BaCaMgP₂ (P3m1, #156) by r2SCAN => net magnetic moment μ 0.00 Bohr magnetons per atom
Ho2GeBr2 (R-3m) by HSE06+D3 (remark: 4f moments left out) => net magnetic moment μ 0.00 Bohr magnetons per atom
Mo₉O₂₆ (P2/c, #13) by r2SCAN+U (remark: the magnetic order is undecided) => net magnetic moment μ 0.00 Bohr magnetons per atom
ZrSnO₄ (P2/c, #13) by r2SCAN => net magnetic moment μ 0.00 Bohr magnetons per atom
HfNiGa (P6̄2m, #189) by r2SCAN => net magnetic moment μ 0.00 Bohr magnetons per atom
KLaTe2 (R-3m) by HSEsol => net magnetic moment μ 0.00 Bohr magnetons per atom
Sr₃PuO₆ (R3̄, #148) by r2SCAN (remark: the magnetic order is undecided) => net magnetic moment μ 0.20 Bohr magnetons per atom
ScHfN (P3m1) by PBEsol => net magnetic moment μ 0.00 Bohr magnetons per atom
MgAgAs-type LuNiSb by r2SCAN => net magnetic moment μ 0.00 Bohr magnetons per atom
SrY₂Cu₂O₆ (I4/mmm, #139) by r2SCAN+U => net magnetic moment μ 0.00 Bohr magnetons per atom
Fe₅Sn (P3̄m1, #164) by PBEsol => net magnetic moment μ 1.86 Bohr magnetons per atom
Cs3Tl7Bi4 (Immm) by r2SCAN+rVV10 => net magnetic moment μ 0.00 Bohr magnetons per atom
K₂BeSnTe₄ (I4̄2m, #121) by PBE0 => net magnetic moment μ 0.00 Bohr magnetons per atom
shandite-type Rh₃Tl₂S₂ by r2SCAN+rVV10 => net magnetic moment μ 0.00 Bohr magnetons per atom
alpha-Bi₂Ti₄O₁₁ by r2SCAN => net magnetic moment μ 0.00 Bohr magnetons per atom
NdSiBr (P-3m1) by HSE06 (remark: 4f moments left out) => net magnetic moment μ 0.00 Bohr magnetons per atom